Simulation summary

| Crystal | Space group | System | Theory | Volume [Å³ per atom] |
|---|---|---|---|---|
| ruthenium silver fluoride (RuAgF6) | R-3 | +1.2% uniaxial strain along [0001] | PBEsol | 14.7 |